Within B2GP-PLYP-D3(BJ)//ωB97X-D3(BJ), the gas-phase dissociative electron attachment e⁻ + InCl2(StBu) → InCl(StBu)⁻ + Cl (remark: not checked against measurements) is found to have an E_th (thermochemical, 0 K) of 0.90 eV.
Within B2GP-PLYP-D3(BJ)//ωB97X-D3(BJ), the gas-phase dissociative electron attachment e⁻ + GeMe(SiH3) → GeMe⁻ + SiH3 (remark: not checked against measurements) is found to have an E_th (thermochemical, 0 K) of 1.65 eV.